First-principles data

At the PBEsol level, the cadmium gallium nitride Cd3GaN (Pm-3m, no. 221) shows a Poisson's ratio (Hill) of 0.410, a longitudinal sound speed in the polycrystalline material of 3.542 km/s, a shear sound speed (polycrystalline) of 1.386 km/s and a ΘD (elastic) of 176.0 K.